Simulation summary

| Crystal | Space group | lab value | Method | Remark | Formation energy per atom [eV per atom] |
|---|---|---|---|---|---|
| hexagonal O$_{2}$Ti | #180 | O2Ti (O2Ti type): formation enthalpy = -945 kJ/mol, or -3.26 eV/atom | PW91 | doubtful: it includes the strain energy of another functional's geometry | -3.04 |